Task: estimate the r2SCAN result for Ca3In2Si3O12 (Ia-3d).
Answer: vibrational Helmholtz free energy at 50 K 80 meV atom⁻¹, vibrational Helmholtz free energy at 100 K 79 meV atom⁻¹, vibrational Helmholtz free energy at 200 K 72 meV atom⁻¹, vibrational Helmholtz free energy at 298 K 59 meV atom⁻¹, vibrational Helmholtz free energy at 600 K -16 meV atom⁻¹ and vibrational Helmholtz free energy at 1000 K -168 meV atom⁻¹

Q: What does r2SCAN give for Ba2Cu2ZrS5 (C2/m, monoclinic)?
A: The vibrational Helmholtz free energy at 50 K is 31 meV atom⁻¹, the vibrational Helmholtz free energy at 100 K is 27 meV atom⁻¹, the vibrational Helmholtz free energy at 200 K is 7 meV atom⁻¹, the vibrational Helmholtz free energy at 298 K is -23 meV atom⁻¹, the vibrational Helmholtz free energy at 600 K is -160 meV atom⁻¹ and the vibrational Helmholtz free energy at 1000 K is -400 meV atom⁻¹.

Q: What does r²SCAN+rVV10 give for SiSeS (Cmmm, orthorhombic)?
A: The vibrational Helmholtz free energy at 50 K is 48 meV atom⁻¹, the vibrational Helmholtz free energy at 100 K is 44 meV atom⁻¹, the vibrational Helmholtz free energy at 200 K is 28 meV atom⁻¹, the vibrational Helmholtz free energy at 298 K is 3 meV atom⁻¹, the vibrational Helmholtz free energy at 600 K is -113 meV atom⁻¹ and the vibrational Helmholtz free energy at 1000 K is -324 meV atom⁻¹.

Q: What does r²SCAN+U give for TiBO3 (titanium(III) borate) (C2/c, monoclinic)?
A: The vibrational Helmholtz free energy at 50 K is 101 meV atom⁻¹, the vibrational Helmholtz free energy at 100 K is 100 meV atom⁻¹, the vibrational Helmholtz free energy at 200 K is 95 meV atom⁻¹, the vibrational Helmholtz free energy at 298 K is 85 meV atom⁻¹, the vibrational Helmholtz free energy at 600 K is 24 meV atom⁻¹ and the vibrational Helmholtz free energy at 1000 K is -108 meV atom⁻¹.

Task: estimate the r²SCAN+U result for Gd3MoO7 (P212121).
Answer: vibrational Helmholtz free energy at 50 K 59 meV atom⁻¹, vibrational Helmholtz free energy at 100 K 57 meV atom⁻¹, vibrational Helmholtz free energy at 200 K 46 meV atom⁻¹, vibrational Helmholtz free energy at 298 K 26 meV atom⁻¹, vibrational Helmholtz free energy at 600 K -70 meV atom⁻¹ and vibrational Helmholtz free energy at 1000 K -254 meV atom⁻¹

Task: estimate the r2SCAN result for Nd2MgSnO6 (P21/c).
Answer: vibrational Helmholtz free energy at 50 K 61 meV atom⁻¹, vibrational Helmholtz free energy at 100 K 60 meV atom⁻¹, vibrational Helmholtz free energy at 200 K 50 meV atom⁻¹, vibrational Helmholtz free energy at 298 K 33 meV atom⁻¹, vibrational Helmholtz free energy at 600 K -57 meV atom⁻¹ and vibrational Helmholtz free energy at 1000 K -232 meV atom⁻¹

Task: estimate the r²SCAN+rVV10 result for ordered Mg0.5Hg0.5Te (Pmn2_1, orthorhombic).
Answer: vibrational Helmholtz free energy at 50 K 20 meV atom⁻¹, vibrational Helmholtz free energy at 100 K 11 meV atom⁻¹, vibrational Helmholtz free energy at 200 K -21 meV atom⁻¹, vibrational Helmholtz free energy at 298 K -64 meV atom⁻¹, vibrational Helmholtz free energy at 600 K -239 meV atom⁻¹ and vibrational Helmholtz free energy at 1000 K -532 meV atom⁻¹

Q: What does r²SCAN+U give for Ba3MnHf2O9 (P-3m1, trigonal)?
A: The vibrational Helmholtz free energy at 50 K is 56 meV atom⁻¹, the vibrational Helmholtz free energy at 100 K is 54 meV atom⁻¹, the vibrational Helmholtz free energy at 200 K is 43 meV atom⁻¹, the vibrational Helmholtz free energy at 298 K is 24 meV atom⁻¹, the vibrational Helmholtz free energy at 600 K is -74 meV atom⁻¹ and the vibrational Helmholtz free energy at 1000 K is -260 meV atom⁻¹.